ScZn2Ge in P4/mmm, neutral Zn-on-Sc antisite defect, 32-atom cell, from the pure elements by r2SCAN+rVV10 -> defect formation energy 3.32 eV
BaCa2Zn2Ga2(11-20) in R-3m, 6.8 Å film by DFT-HSE06 (remark: doubtful: it includes the strain energy of another functional's geometry) -> surface energy 0.78 J/m²
MnPtCuAl(1 1 0) in F-43m, 8.5 Å film by vdW-DF-cx -> net moment 0.98 μB per atom
Y6ZnSe5 in C2/m by PET-MAD-S 1.6 (machine-learned potential) -> bulk modulus 70 GPa
BaSc2O4 in I41/amd, Pb-on-Sc substitution, 1 in 8 by DFT-r2SCAN -> substitution energy 7.19 eV
Co4Pt5 in I4/mmm, Ga-on-Pt substitution (next to 8 Co and 4 Pt), 1 in 15 by MACE-MPA-0 (machine-learned potential) -> substitution energy -0.90 eV
distrontium copper trioxide in Immm by DFT-HSE06 -> density of states within about 0.4 eV of the Fermi level 0.104 states/eV per atom
Nb2WTiO8(1 0 0) in Cmmm, 6.8 Å film by DFT-HSE06 (remark: doubtful: it includes the strain energy of another functional's geometry) -> surface energy 0.82 J/m²
Ca2ZnGa6(1 1 0) in C2/m, 10.1 Å film by DFT-r2SCAN -> mean distance to the nearest neighbour 2.668 Å, shortest distance between two atoms 2.522 Å
MoVS2Se2 in P-6m2, neutral vanadium-on-Mo antisite defect, 24-atom cell, from the pure elements by rev-vdW-DF2 -> defect formation energy 0.14 eV
VW2Pd12 in I4/m by DFT-r2SCAN -> energy of formation -0.12 eV per atom
Sr2Cu3Al6(10-10) in P-62m, 6.7 Å film by DFT-r2SCAN -> work function 3.23 eV